[r2SCAN] Zr5TiPd10 (#107) (remark: doubtful: the cell and its end members may not have kept one structure): E_mix (ref. Ti3Pd5 and Zr3Pd5, both P4/mmm) = 5.225 meV per atom